Crystal & Space group & System & Theory & Remark & Energy of formation [eV] \\
\hline
Cu2Te & C2/m & neutral interstitial Te (Te(i)), 24-atom supercell, Cu-rich conditions & SG4 & doubtful: it includes the strain energy of another functional's geometry & 1.6 \\